Computed values

[r2SCAN] FePtNi2 (I4/mmm), neutral Pt vacancy, 32-atom cell: mean outward displacement of first-shell atoms from the defect site = -0.056 angstrom, maximum change in position of a host atom = 0.095 angstrom
[r2SCAN] MnRhP (Pnma), (010) slab, 3.6 Å thick: density of electronic states g(E) within roughly 0.2 eV on either side of the Fermi level = 0.391 states/eV per atom, spin polarization around the Fermi energy = 22.27 %, largest atomic spin magnetic moment = 4.166 μ_B
[r2SCAN] PtTe (P42/mmc), (101) surface, 3.4 Å film: surface energy per unit area = 0.76 J m⁻²
[PBEsol+D3] In₃AlPAs₃ (Pmm2): calculated largest E_g near the Fermi energy = 0.215 eV, calculated gap between the highest occupied and lowest unoccupied levels = 0.215 eV
[r2SCAN] Ti₄Mo₃ (C2/m): minimum distance between any two atoms = 2.641 angstrom
[r2SCAN] Sr₂CoPtO₆ (I4/m), (100) slab, 5.2 Å thick (remark: doubtful): surface energy per unit area = 0.87 J m⁻²
[PBEsol] La₂MnZnN (P4/mmm): density of electronic states g(E) within roughly 0.4 eV on either side of the Fermi level = 0.712 states/eV per atom, largest atomic spin magnetic moment = 2.257 μ_B
[rev-vdW-DF2] B2 CoAl (Pm-3m): density of electronic states g(E) within roughly 0.4 eV on either side of the Fermi level = 0.497 states/eV per atom
[HSE06] ordered Sn₀.₃₁₂₅Ge₀.₅₆₂₅Si₀.₁₂₅ (Cm), neutral vacant Sn site (Va_Sn) (site 5 of 5), 48-atom simulation cell, with respect to the elemental phases (remark: doubtful: it includes the strain energy of another functional's geometry): formation energy = 2.71 eV
[AK13] Ca₂SnO₄ (Pbam), Pd-for-Sn substitution (Pd_Sn), substitution level 1/4: calculated largest E_g near the Fermi energy = 1.846 eV, calculated gap between the highest occupied and lowest unoccupied levels = 1.846 eV [expt.: undoped Ca2SnO4 (Pbam): band gap 5.05 eV]
[PBEsol] SrBeSbH (P3m1), neutral interstitial Be (Beᵢ), 72-atom simulation cell, with respect to the elemental phases (remark: doubtful): formation energy = 3.33 eV
[HSE06] HNiOCl (Cm), Pd-for-Ni substitution (Pd_Ni), substitution level 1/9: calculated largest E_g near the Fermi energy = 3.089 eV, calculated gap between the highest occupied and lowest unoccupied levels = 3.089 eV, total spin moment m_s of the cell = 14 μ_B, largest atomic spin magnetic moment = 1.712 μ_B
[PET-OMat-S (machine-learned potential)] NbMoCr₂C₂ (P4mm): elastic stiffness coefficient c44 = 121.4 GPa, polycrystalline Poisson's ratio ν (Hill average) = 0.257, v_L (polycrystal) = 7.689 km/s, speed of sound (shear waves, polycrystal) = 4.395 km/s, Debye temperature Θ_D from the average sound velocity = 646.5 K
[LDA] BaNbRhO₆ (P312), (112̄0) slab, 7.9 Å thick (remark: doubtful: it includes the strain energy of another functional's geometry): surface energy per unit area = 0.85 J m⁻²
[PET-MAD-S 1.6 (machine-learned potential)] MgLaPd₂Ga (I4̄m2), Si-for-Ga substitution (Si_Ga), substitution level 1/5: substitutional energy = -0.02 eV
[MS-PBEl] RhPdCuIn (F4̄3m): density of electronic states g(E) within roughly 0.4 eV on either side of the Fermi level = 0.374 states/eV per atom